DFT results

formula & symmetry & theory & lattice constant a [Å] & lattice constant b [Å] & lattice constant c [Å] & density [g/cm³] & mean distance to the nearest neighbour [Å] & β of the conventional cell [°] \\
\hline
Sc3InGa2N6 & Cm & r2SCAN & 16.17 & 3.150 & 5.466 & 5.984 & 2.182 & 109.4 \\
FeAs$_{4}$ & C2/c & PBEsol & 5.469 & 11.04 & 11.83 & 6.612 & 2.318 & 92.00 \\